crystal & symmetry & method & minimum optical phonon frequency ω$_{min}$ at the Γ point (imaginary modes negative) [cm⁻¹] \\
\hline
Sc2NS & P63/mmc & PET-MAD-S 1.6 (machine-learned potential) & 131.4 \\
Co$_3$Pd$_3$Ni & R3m, rhombohedral & PET-OMat-S (machine-learned potential) & 49.34 \\
CdZn4SeTe4 & R3m & DFT (PBEsol) & 25.72 \\
Ti$_2$MoGe$_2$ & P4/mbm, tetragonal & DFT (PBEsol) & 101.4 \\